Computed values

DFT-r2SCAN run on Cu2Sb-type manganese aluminum germanide, Si replacing Mn, sublattice concentration 1/8 finished: substitution energy E_sub = 1.7 eV
DFT-HSE06 run on tetragonal Nb3Si2 (P4/mbm, no. 127) finished: mean density of states in a window of roughly ±0.4 eV centred on EF = 0.439 states/eV per atom
DFT-r2SCAN run on Pt3Zn2 (R-3m) finished: V/N = 15 A^3/atom
DFT-r2SCAN run on Ag2Cu7Al3 (Imm2) finished: mean density of states in a window of roughly ±0.4 eV centred on EF = 0.270 states/eV per atom
DFT-PBEsol run on tetragonal ZnAl (P4/nmm, no. 129), neutral O interstitial, periodic cell with 32 atoms (remark: doubtful) finished: mean density of states in a window of roughly ±0.4 eV centred on EF = 0.327 states/eV per atom
DFT-PBEsol run on rhombohedral Hf2NbMoC4(11-20) surface (R3m, no. 160), t_film = 8.0 Å finished: mean density of states in a window of roughly ±0.2 eV centred on EF = 0.383 states/eV per atom
HSE03 run on tetragonal LaBiO2Te(100) surface (I4mm, no. 107), t_film = 8.1 Å (remark: doubtful: it includes the strain energy of another functional's geometry) finished: E_surf = 0.7 J/m²
PET-OMat-S (machine-learned potential) run on monoclinic Co3Tl2O8 (C2/m, no. 12) finished: bulk elastic modulus = 140 GPa